Calculated properties

According to HSE03, the (001) surface plane of Ca<sub>2</sub>AsH [No. 129] (8.1 Å thick) has a theoretical E<sub>g</sub> of 1.93 eV.